Ta2Nb3C4 (31-2) [C2/m, no. 12] | the study of adsorption in HSE06 (starting from r²SCAN's structures) | HSE06 ΔE_ads(O) -1.13 eV
Cd6ZnSb2Te4 [C2], (10-6) surface | the study of adsorption in HSE06 (starting from r²SCAN+rVV10's structures) | HSE06 ΔE_ads(O) 1.08 eV | HSE06 ΔE_ads(S) -0.40 eV | HSE06 adsorption energy difference ΔE_O* − ΔE_S* 1.47 eV
V16Cd8C11 (001) [P2/m, no. 10] | the study of adsorption in HSE06 (starting from r²SCAN's structures) | HSE06 ΔE_ads(O) 1.78 eV
chalcopyrite MnSnAs2 (101) | the study of adsorption in HSE06 (starting from r²SCAN's structures) | HSE06 ΔE_ads(O) 0.61 eV | CO adsorption energy (HSE06) -0.26 eV | HSE06 adsorption energy difference E_ads(O) − E_ads(CO) 0.87 eV
Sr3GaN3 (100) [P21/c, no. 14] | the study of adsorption in HSE06 (starting from r²SCAN+rVV10's structures) | HSE06 ΔE_ads(O) 0.62 eV | HSE06 ΔE_ads(S) -1.26 eV | HSE06 adsorption energy difference ΔE_O* − ΔE_S* 1.88 eV
V2Cd2C (0001) [P-3m1, no. 164] | the study of adsorption in HSE06 (starting from r²SCAN's structures) | HSE06 ΔE_ads(O) 1.64 eV
CaLa2Ga6 (11-21) [P6/mmm, no. 191] | the study of adsorption in HSE06 (starting from r²SCAN's structures) | HSE06 ΔE_ads(O) -1.58 eV
Nb3Cd [P4/nmm], (001) surface | the study of adsorption in HSE06 (starting from r²SCAN's structures) | HSE06 ΔE_ads(O) -0.01 eV